Compound & Space group & Case & Functional & Remark & Result \\
\hline
the reaction SiFI2* → SiI2* + F* on Si-terminated tetragonal WSi2(112) & - & - & harmonic transition-state theory on r2SCAN+rVV10//rev-vdW-DF2 & the same calculation in rev-vdW-DF2 missed its lab check on barriers; a pose with a barely broken bond is lower & 300 °C reverse rate constant per site at unit coverages, log10(k/s⁻¹) -0.1 \\
bixbyite In₂O₃ & - & O self-interstitial, charge +1, spin 1/2, about C1 symmetry, nucleus: In with 6 O at 2.08 to 2.21 Å, 3.15 Å from the atom with the most spin & r2SCAN on HSE06 geometries & - & quadrupolar coupling constant C_Q of ¹¹⁵In 154 MHz; Voronoi atomic spin population ρ -0.001 electrons \\
InGaZnO4 & P2/m & Ag on Ga's site, with its cations ordered, net spin 0 μB at charge 0 and 1 μB at charge -1 & HISS & - & mass-weighted displacement ΔQ between charge states 0 and -1 1.91 amu^½ Å; ΔR_max between charge states 0 and -1 0.16 Å \\
the reaction Al(CH3CH(CH2)CH3)(Cp)* → Al(CH3CH(CH2)CH3)* + (Cp)* on Al/Ni-terminated NiAl(110) & - & - & RPBE//rev-vdW-DF2 & this method puts whole depositions too far uphill & surface reaction energy ΔE, each adsorbate in its own cell 0.05 eV \\
*RhCl(PF₃)₂ + *Al(CH₃)₂ → *Al(CH₃)₂Cl + *Rh(PF₃)₂ on the mixed Al/Rh-terminated RhAl(110) surface & - & - & rev-vdW-DF2 & this method puts whole depositions too far uphill & surface reaction energy ΔE, each adsorbate in its own cell -0.94 eV \\
gaseous ZnMe(nBu) & - & name: butyl(methyl)zinc & binary-encounter-Bethe (BEB) theory on Hartree-Fock orbitals with an ωB97M-V threshold & not checked against measurements & total electron impact ionisation cross-section at 70 eV 16.6 Å²; total electron impact ionisation cross-section at 100 eV 16.3 Å²; total electron impact ionisation cross-section at 200 eV 13.2 Å²; total electron impact ionisation cross-section at 500 eV 8.00 Å²; total electron impact ionisation cross-section at 1000 eV 4.96 Å² \\
one additional O atom incorporated in an amorphous Ta₅₀Si₂₀N₃₀ matrix & - & single cell, highest saddle point on the lowest-barrier percolation path, Ta neighbors at 2.02, 2.17 and 2.27 Å & DFT (r2SCAN) & a learned potential made the glass; no mode is imaginary here, as the unstable one also moves the host & vibration frequency of the softest of the three oxygen modes in a static host 190 1/cm; middle of the three O normal-mode frequencies in a rigid host 413 1/cm; highest of the three normal-mode frequencies of oxygen in a rigid host 457 1/cm \\
isolated neutral Ca–Ti atom pair & - & lowest state identified, atoms colliding head-on, vs. initial relative kinetic energy & scalar-relativistic r2SCAN & not checked against measurements; r2SCAN's free Ti atom has a configuration that isn't the lowest in CCSD(T) & r_min at 1 eV 1.962 Å; r_min at 3 eV 1.757 Å; r_min at 10 eV 1.493 Å; r_min at 30 eV 1.235 Å; r_min at 100 eV 0.942 Å; r_min at 300 eV 0.711 Å \\
OH-terminated α-cristobalite SiO₂(101) with 4.9 single Si-OH groups per nm² & - & band of the antisymmetric Hf-Cl stretch of Cl bonded to Hf (the higher in wavenumber of 2 such; one mode per cell) at the reacting site after the step Hf-O-H* + HfCl4 → Hf-O-HfCl3* + HCl (earlier: HfCl4 binds at O-H and loses Cl as HCl, then H2O replaces the grafted group's Cl with OH, releasing HCl (three times)), in-plane cell area of 1.6 nm² & r2SCAN+rVV10 & the product may have lower forms & mean length of the bonds involved in the stretch 2.326 Å; longitudinal Cartesian force constant between the bonded atoms 15.2 eV/Å² \\
wurtzite AlN with 16.7% Y on the cation sublattice, the Y atoms occupying only every other basal plane & - & fully relaxed Al₄₀Y₈N₄₈ supercell, single-domain & DFT-LDA & the same calculation in r2SCAN+rVV10 missed its lab check & d33 9.5 pm/V; d31 -4.0 pm/V; d15 -5.2 pm/V; clamped-film piezoelectric coefficient d33,f along c 6.05 pm/V \\
Si(100)-(2×1), with one H on each dimer atom, after replacing 0.8 H per nm² by Br & - & 1.18 nm² cell & HSE06//r2SCAN+rVV10 & r2SCAN+rVV10 missed its lab check on level shifts & change in vacuum level on surface modification, aligned to the potential in the slab interior 0.22 eV \\
CH3C(CH2)NCCH adsorbed on Co/Si-terminated CoSi(100) & - & - & optB88-vdW//rev-vdW-DF2 & the same calculation in rev-vdW-DF2 missed its lab check & energy of formation from CH₄(g), NH₃(g) and H₂(g) 5.38 eV \\